Calculations on bilayer ZnI2 with CdI2-type layers stacked antiparallel in AbC AcB order (stacking listed bottom to top, anions in uppercase) with rev-vdW-DF2 (remark: not checked against measurements) yield a VBM energy with the top-side vacuum level set to zero of -6.170 eV and an E_CBM − E_vac (top side) of -4.380 eV.
With HSE06 on r2SCAN+rVV10 geometries, we obtain for bilayer PbCl2 with CdI2-type layers stacked antiparallel in AbC AcB order (stacking listed bottom to top, anions in uppercase) (remark: not checked against measurements) a valence-band maximum (VBM) at K vs. vacuum above the slab of -7.988 eV, a fraction of the VBM probability density in layer 1 from the bottom of 2 %, a fraction of the VBM probability density in layer 2 from the bottom of 98 %, an E_CBM at Γ w.r.t. the vacuum above the top surface of -4.049 eV, a fraction of the CBM state localized on layer 1 from the bottom of 88 % and a fraction of the CBM state localized on layer 2 from the bottom of 12 %.
Calculations on an AbC AcB-stacked antiparallel heterobilayer of MgBr2 on SnSe2 (bottom-up stacking notation, uppercase anions, strained into a commensurate 1×1 cell) with LDA (remark: not checked against measurements) yield a VBM energy with the top-side vacuum level set to zero of -5.932 eV and an E_CBM − E_vac (top side) of -5.227 eV.
Calculations on an α-In2Se3-type single layer of AlGaSeTe2 whose five atomic planes run Te, Al, Se, Ga, Te from the bottom up (relaxed from a polar seed structure with metal-anion tetrahedra below and octahedra above) with r2SCAN+rVV10 (remark: not checked against measurements; the polar form is unstable; another form is lower than the polar one) yield an Ev(Γ) vs. top-surface vacuum level of -5.698 eV and a CBM energy at the M point referenced to the top-surface vacuum level of -4.861 eV.
Calculations on single-layer GaS stacked on polar single-layer CuBiP2S6 (polar layer strained into a √3×√3 on 1×1 coincidence cell at 30° rotation, with both its copper side and its dipole facing GaS) with HSE06 on r2SCAN+rVV10 geometries (remark: not checked against measurements) yield a valence band maximum relative to the vacuum above (at 0.47 of the way from Γ to M in the supercell's folded zone) of -6.346 eV, a fraction of the VBM probability density in layer 1 from the bottom of 91 %, a fraction of the VBM probability density in layer 2 from the bottom of 9 %, a conduction-band minimum referenced to the vacuum level above the slab, at M (folded supercell BZ) of -3.589 eV, a fraction of the CBM state localized on layer 1 from the bottom of 5 % and a fraction of the CBM state localized on layer 2 from the bottom of 95 %.
With optB86b-vdW, we obtain for monolayer ZrS2 on a polar monolayer of α-In2Se3-type In2Te3 (2×2 on √3×√3 cells, rotated by 30°, the polar layer strained to fit, the polar layer's dipole towards ZrS2, which lies on its fourfold side) (remark: not checked against measurements; rough, as the gap is nearly or fully closed) a VBM energy with the top-side vacuum level set to zero of -5.414 eV and an E_CBM − E_vac (top side) of -5.485 eV.
With rev-vdW-DF2 with spin-orbit coupling, we obtain for a bilayer of GaSe-type Ga2SSe (S-Ga-Ga-Se from the bottom) on HfS2 in AbC AbbA stacking (bottom-up stacking notation, uppercase anions, strained into a commensurate 1×1 cell) (remark: not checked against measurements) an Ev(Γ) vs. top-surface vacuum level of -5.940 eV, a fraction of the VBM probability density in layer 1 from the bottom of 0.00 %, a fraction of the VBM probability density in layer 2 from the bottom of 100 %, a CBM energy at the M point referenced to the top-surface vacuum level of -5.061 eV, a fraction of the CBM state localized on layer 1 from the bottom of 99 % and a fraction of the CBM state localized on layer 2 from the bottom of 1 %.
With optB86b-vdW, we obtain for ZrSSe(S-Zr-Se)/HfSe2 in AbC BcA stacking, ZrSSe on top and its atoms listed from the bottom (bottom-up stacking notation, uppercase anions, strained into a commensurate 1×1 cell) (remark: not checked against measurements) a VBM energy with the top-side vacuum level set to zero of -5.675 eV and an E_CBM − E_vac (top side) of -5.413 eV.
Calculations on 6-layer WSe2 with AbA BcB AbA BcB CaC BcB stacking (stacking listed bottom to top, anions in uppercase) with rev-vdW-DF2 with spin-orbit coupling (remark: not checked against measurements) yield an Ev(Γ) vs. top-surface vacuum level of -5.018 eV, a fraction of the VBM probability density in layer 1 from the bottom of 1 %, a fraction of the VBM probability density in layer 2 from the bottom of 5 %, a fraction of the VBM probability density in layer 3 from the bottom of 13 %, a fraction of the VBM probability density in layer 4 from the bottom of 33 % and a fraction of the VBM probability density in layer 5 from the bottom of 39 %.
Calculations on a bilayer of H-WSTe (S-W-Te from the bottom) on H-WSTe (Te-W-S from the bottom) in AbA BaB stacking (stacking listed bottom to top, anions in uppercase) with rev-vdW-DF2 with spin-orbit coupling (remark: not checked against measurements) yield an Ev(Γ) vs. top-surface vacuum level of -3.851 eV, a fraction of the VBM probability density in layer 1 from the bottom of 50 %, a fraction of the VBM probability density in layer 2 from the bottom of 50 %, an E_CBM(0.56 Γ→K) − E_vac (top side) of -3.378 eV, a fraction of the CBM state localized on layer 1 from the bottom of 50 % and a fraction of the CBM state localized on layer 2 from the bottom of 50 %.
With LDA, we obtain for PtSSe (S/Pt/Se, bottom to top) atop monolayer PtS2, AbC BaC stacking (bottom-up stacking notation, uppercase anions, strained into a commensurate 1×1 cell) (remark: not checked against measurements) a VBM energy with the top-side vacuum level set to zero of -5.170 eV and an E_CBM − E_vac (top side) of -4.477 eV.
Calculations on a bilayer of α-In2Se3-type In2Te3 (fourfold side up) on α-In2Se3-type In2Te3 (fourfold side down) in AbBcA CaBbC stacking (stacking listed bottom to top, anions in uppercase) with rev-vdW-DF2 (remark: not checked against measurements; a layer's own planes slip at some shifts, so it may keep its form only by symmetry) yield a VBM energy with the top-side vacuum level set to zero of -4.737 eV and an E_CBM − E_vac (top side) of -4.406 eV.
With rev-vdW-DF2 with spin-orbit coupling, we obtain for a parallel bilayer of GaSe-type AlTe in AbbA BccB stacking (sites lettered from the bottom, anions in capitals) (remark: not checked against measurements) a valence band edge Ev relative to the upper vacuum level (at fractional position 0.12 along the line from Γ to K) of -5.148 eV, a fraction of the VBM probability density in layer 1 from the bottom of 48 %, a fraction of the VBM probability density in layer 2 from the bottom of 52 %, a CBM energy at the M point referenced to the top-surface vacuum level of -3.822 eV, a fraction of the CBM state localized on layer 1 from the bottom of 57 % and a fraction of the CBM state localized on layer 2 from the bottom of 43 %.
With HSE06 on r2SCAN+rVV10 geometries, we obtain for a one-layer AgGaP2Se6 sheet adopting the CuInP2S6 structure (optimized after seeding polar displacements) (remark: not checked against measurements; it has no polar well) a valence-band maximum (VBM) at K vs. vacuum above the slab of -6.002 eV and an E_CBM at Γ w.r.t. the vacuum above the top surface of -4.158 eV.
With HSE06 on r2SCAN+rVV10 geometries, we obtain for a parallel bilayer of H-WTe2 on PtS2 in AbC AbA stacking (bottom-up stacking notation, uppercase anions, strained into a commensurate 1×1 cell) (remark: not checked against measurements) a valence-band maximum (VBM) at K vs. vacuum above the slab of -4.987 eV, a fraction of the VBM probability density in layer 1 from the bottom of 1 %, a fraction of the VBM probability density in layer 2 from the bottom of 99 %, a conduction-band minimum E_CBM at fractional position 0.46 along Γ→M, with the vacuum level above set to zero of -4.131 eV, a fraction of the CBM state localized on layer 1 from the bottom of 93 % and a fraction of the CBM state localized on layer 2 from the bottom of 7 %.
With r2SCAN, we obtain for a SnS-type PbSnSeTe monolayer with Sn and Te on top and Pb and Se on the bottom (optimized after seeding polar displacements) (remark: not checked against measurements) a VBM energy with the top-side vacuum level set to zero of -4.399 eV and an E_CBM − E_vac (top side) of -3.447 eV.
Calculations on an α-In2Se3-type monolayer of GaInS3 (S-Ga-S-In-S from the bottom) (the polar form is the one with its fourfold metal below, in the reversed form with its fourfold metal above, on the polar form's lattice) with r2SCAN (remark: not checked against measurements) yield a VBM energy with the top-side vacuum level set to zero of -5.970 eV and an E_CBM − E_vac (top side) of -3.946 eV.
Calculations on an AbC–AccA-stacked antiparallel van der Waals heterobilayer of GaSe-type AlS on HfS2 (bottom-up stacking notation, uppercase anions, strained into a commensurate 1×1 cell) with HSE06 on r2SCAN+rVV10 geometries (remark: not checked against measurements) yield a valence band edge Ev relative to the upper vacuum level (at fractional position 0.30 along the line from Γ to K) of -6.639 eV, a fraction of the VBM probability density in layer 1 from the bottom of 10 %, a fraction of the VBM probability density in layer 2 from the bottom of 90 %, a CBM energy at the M point referenced to the top-surface vacuum level of -4.990 eV, a fraction of the CBM state localized on layer 1 from the bottom of 100 % and a fraction of the CBM state localized on layer 2 from the bottom of 0.00 %.
With r2SCAN, we obtain for an α-In2Se3-type monolayer of Ga2Se2Te (Se-Ga-Se-Ga-Te from the bottom) (the polar form is the one with its fourfold metal below, in the reversed form with its fourfold metal above, on the polar form's lattice) (remark: not checked against measurements) a VBM energy with the top-side vacuum level set to zero of -5.044 eV and an E_CBM − E_vac (top side) of -3.467 eV.
With PBEsol with spin-orbit coupling, we obtain for an SnS-type monolayer of SnSiSSe (Si and S above, Sn and Se below) (relaxed from a polar start) (remark: not checked against measurements; another form is lower than the polar one) an Ev(Γ) vs. top-surface vacuum level of -5.392 eV and a conduction band edge at Y with respect to the vacuum level above the slab of -4.820 eV.
With rev-vdW-DF2, we obtain for a Ga2SeTe bilayer of GaSe-type layers in AbbA BaaB stacking, the lower layer Te-Ga-Ga-Se and the upper Se-Ga-Ga-Te from the bottom (stacking listed bottom to top, anions in uppercase) (remark: not checked against measurements) a VBM energy with the top-side vacuum level set to zero of -5.184 eV and an E_CBM − E_vac (top side) of -4.209 eV.
With r2SCAN+rVV10, we obtain for a bilayer of HfSSe (S-Hf-Se from the bottom) on HfSe2 in AbC BcA stacking (sites lettered from the bottom, anions in capitals, strained to a common lattice) (remark: not checked against measurements) an Ev(Γ) vs. top-surface vacuum level of -5.897 eV, a fraction of the VBM probability density in layer 1 from the bottom of 99 %, a fraction of the VBM probability density in layer 2 from the bottom of 1 %, a CBM energy at the M point referenced to the top-surface vacuum level of -5.163 eV, a fraction of the CBM state localized on layer 1 from the bottom of 66 % and a fraction of the CBM state localized on layer 2 from the bottom of 34 %.
With LDA, we obtain for an antiparallel bilayer of GaSe-type InTe in AbbA CbbC stacking (sites lettered from the bottom, anions in capitals) (remark: not checked against measurements) a VBM energy with the top-side vacuum level set to zero of -5.111 eV and an E_CBM − E_vac (top side) of -4.166 eV.
With rev-vdW-DF2 with spin-orbit coupling, we obtain for 6-layer MoS2 with the layer registry AbA/BcB/AbA/CaC/AbA/BcB (stacking listed bottom to top, anions in uppercase) (remark: not checked against measurements) an Ev(Γ) vs. top-surface vacuum level of -5.565 eV, a fraction of the VBM probability density in layer 1 from the bottom of 8 %, a fraction of the VBM probability density in layer 2 from the bottom of 35 %, a fraction of the VBM probability density in layer 3 from the bottom of 32 %, a fraction of the VBM probability density in layer 4 from the bottom of 15 % and a fraction of the VBM probability density in layer 5 from the bottom of 8 %.
Calculations on a bilayer of α-In2Se3-type Ga2Te3 (fourfold side down) in AbBcA CbBaC stacking (stacking listed bottom to top, anions in uppercase) with LDA (remark: not checked against measurements; rough, as the gap is nearly or fully closed; a layer's own planes slip at some shifts, so it may keep its form only by symmetry) yield a VBM energy with the top-side vacuum level set to zero of -5.242 eV and an E_CBM − E_vac (top side) of -5.343 eV.
With PBEsol with spin-orbit coupling, we obtain for an α-In2Se3-type monolayer of AlGaTe3 (Te-Al-Te-Ga-Te from the bottom) (relaxed from a polar start, fourfold metal below and sixfold above) (remark: not checked against measurements; rough, as the gap is nearly or fully closed; the polar form is unstable; another form is lower than the polar one) an Ev(Γ) vs. top-surface vacuum level of -5.037 eV and a conduction-band minimum E_CBM at fractional position 0.96 along Γ→M, with the vacuum level above set to zero of -4.956 eV.
With rev-vdW-DF2 with spin-orbit coupling, we obtain for a parallel bilayer of GaSe-type InS on SnSe2 in AbC BccB stacking (sites lettered from the bottom, anions in capitals, strained to a common lattice) (remark: not checked against measurements) an Ev(Γ) vs. top-surface vacuum level of -6.148 eV, a fraction of the VBM probability density in layer 1 from the bottom of 100 %, a fraction of the VBM probability density in layer 2 from the bottom of 0.00 %, a CBM energy at the M point referenced to the top-surface vacuum level of -5.493 eV, a fraction of the CBM state localized on layer 1 from the bottom of 96 % and a fraction of the CBM state localized on layer 2 from the bottom of 4 %.
With rev-vdW-DF2, we obtain for 2L InS with GaSe-type layers in antiparallel orientation and AbbA BaaB registry (stacking listed bottom to top, anions in uppercase) (remark: not checked against measurements) a VBM energy with the top-side vacuum level set to zero of -6.324 eV and an E_CBM − E_vac (top side) of -5.017 eV.
With LDA, we obtain for an antiparallel bilayer of GaSe-type AlS on GaS in AbbA CbbC stacking (bottom-up stacking notation, uppercase anions, strained into a commensurate 1×1 cell) (remark: not checked against measurements) a VBM energy with the top-side vacuum level set to zero of -6.097 eV and an E_CBM − E_vac (top side) of -4.423 eV.
Calculations on an untwisted (0°) bilayer of MgCl2 atop GaS with the bottom-to-top stacking sequence AbbA CaB (bottom-up stacking notation, uppercase anions, strained into a commensurate 1×1 cell) with rev-vdW-DF2 with spin-orbit coupling (remark: not checked against measurements) yield a valence band edge Ev relative to the upper vacuum level (at fractional position 0.27 along the line from Γ to K) of -6.293 eV, a fraction of the VBM probability density in layer 1 from the bottom of 97 %, a fraction of the VBM probability density in layer 2 from the bottom of 3 %, an E_CBM at Γ w.r.t. the vacuum above the top surface of -3.908 eV, a fraction of the CBM state localized on layer 1 from the bottom of 98 % and a fraction of the CBM state localized on layer 2 from the bottom of 2 %.
With r2SCAN, we obtain for a CuInP2S6-type monolayer of CuInP2Se6 (at +1% biaxial strain, relaxed from a polar start, dipole pointing up) (remark: not checked against measurements) a VBM energy with the top-side vacuum level set to zero of -5.698 eV and an E_CBM − E_vac (top side) of -4.382 eV.
With optB86b-vdW, we obtain for the AbC AcB-stacked antiparallel heterobilayer of CdI2-type ZnBr2 (top) and HfSe2 (bottom) (bottom-up stacking notation, uppercase anions, strained into a commensurate 1×1 cell) (remark: not checked against measurements) a VBM energy with the top-side vacuum level set to zero of -5.513 eV and an E_CBM − E_vac (top side) of -5.011 eV.